{"formula": "Ir3Au2In8", "sg": "Cmmm", "xc": "DFT (r2SCAN)", "electrons per atom (filled shells, In 5p)": 2.0, "band centre from the Fermi level (filled shells, In 5p) [eV]": -3.84}